formula & symmetry & case & method & mean atomic volume [Å³/atom] \\
\hline
CaLuPO & R$\bar{3}$m & - & r2SCAN & 20 \\
RhCr & Pmma & - & SevenNet-l3i5 (machine-learned potential) & 13 \\
Ti$_{3}$HfN$_{2}$ & Amm2 & - & r2SCAN & 13 \\
PtV$_{3}$Hf$_{2}$ & R$\bar{3}$m & - & PET-OMAD-S (machine-learned potential) & 16 \\
Ni$_{2}$LaSi$_{2}$ & I4/mmm & - & optB86b-vdW & 16 \\
TaLiNaCsS$_{4}$ & I$\bar{4}$ & under an applied pressure of 4 GPa & SCAN0 & 24 \\
AlAuSSe & Pm & - & vdW-DF-cx & 23 \\
Al4PAs3 & Pmm2 & - & PBEsol & 22 \\